Q: What does r2SCAN+D3(BJ) give for a sheet of monoclinic InSe (C2/m) (4 layers)?
A: The mean distance to the nearest neighbour is 2.670 Å, the height between the outermost atoms is 17.19 Å and the mean spacing of the layers is 4.656 Å.